Task: estimate the DFT (PBEsol) result for the band of the antisymmetric deformation of CH3 bonded to Al (2 modes per cell) at the reacting site after the step O-SiMe3* + AlMe2(OiPr) → O-AlMe(OiPr)* + SiMe4 (earlier: SiMe3(NMe2) binds at O-H and loses NMe2 as HNMe2) on Q³ α-cristobalite SiO2(101) surface (4.9 SiOH nm⁻²) (1.6 nm² surface cell) (remark: such values missed their lab check in r2SCAN+rVV10; the product may have lower forms).
Answer: intensity-weighted average harmonic wavenumber 1380 cm-1